Simulation summary

[r2SCAN+rVV10] Zn2OS (P21): density = 4.74 g/cm³, energy above competing phases = 45 meV/atom, cohesive energy = 3.60 eV/atom
[r²SCAN] Cs4 Mg1 Sn8 Tl4 (Immm): theoretical band gap = 1.1 eV
[r²SCAN] Co2 Ga3 (P4/mmm): shear modulus = 66 GPa, Young's modulus = 168 GPa
[r2SCAN+rVV10] Au4 F1 P2 Y1 (Cmmm): volume = 19 Å³ per atom
[PBEsol] Be16 Mo1 Pd15 (Fm-3m): bulk modulus = 193 GPa
[r²SCAN] fluorite-type platinum dialuminide (331) surface (Fm-3m): surface energy = 1.5 J/m²
[r²SCAN] Sn1 Zn2 Zr2 (Immm): density = 7.49 g/cm³, energy above competing phases = 130 meV/atom, cohesive energy = 3.87 eV/atom, states at Fermi level = 0.54 per eV per atom
[r²SCAN] Al3 B1 O6 (P-1): theoretical band gap = 6.5 eV
[r2SCAN+U] K1 La1 O6 V2 (C2): bulk modulus = 176 GPa
[r²SCAN] O6 Os2 Ru1 (310) surface (Pnnm): surface energy = 1.5 J/m²
[r²SCAN] Bi1 O6 Ru2 (P-31m): magnetic moment = 0.0 μB per atom
[r²SCAN] S2 Se1 Th3 (P-3m1): highest vibration at Γ, without the longitudinal shift = 297 cm⁻¹
[r²SCAN] Fe3 Pd5 (Cmmm): density = 10.30 g/cm³, energy above competing phases = 17 meV/atom, cohesive energy = 4.44 eV/atom, states at Fermi level = 0.61 per eV per atom
[r²SCAN] Hf2GeN4 (Pbam): density = 10.61 g/cm³, energy above competing phases = 154 meV/atom, cohesive energy = 6.26 eV/atom
[r²SCAN] O5 Sn1 Sr4 (Cm): magnetic moment = 0.0 μB per atom
[r2SCAN+U] Ba1 Fe4 Mn1 O8 (P-31m): bulk modulus = 115 GPa